DFT results

optB86b-vdW on r2SCAN geometries run on Mo3Si (Pm-3n), dissolved Ta, rich limits set by the pure elements or spontaneous vacancies, ignoring other compounds (remark: the same calculation in r2SCAN missed its lab check; this route is in doubt) finished: activation energy for Mo-vacancy-mediated diffusion at equilibrium under Mo-rich conditions, referenced to the most stable site = 5.24 eV, equilibrium activation energy for diffusion by the Mo vacancy mechanism, relative to its most stable site (Si-rich limit) = 4.84 eV